DFT results

HSE06@PBE gives CdZnTe2 (R3m) a theoretical electronic band gap of 1.34 eV.